Simulation summary

an adatom of Mg on free-standing monolayer 2H-WSe2
functional: HSE06 hybrid DFT
remark: such sites, shapes and spins missed their lab check
elevation of the magnesium atom above the sheet's outer plane of atoms with charge 0: 3.04 angstrom
Bader charge of Mg for the defect in charge state 0: 0.18 e